formula & space group & system & theory & magnetic moment per atom [μ_B/atom] \\
\hline
D03 Mn3Si & - & (001) biaxial strain, ε = +0.5% & MS-PBEl & 0.75 \\
Mo4CoRh & F-43m & - & DFT-r2SCAN & 0.26 \\